At the r²SCAN+U level, CoO3Sc perovskite shows a volume of 9.3 Å³ per atom.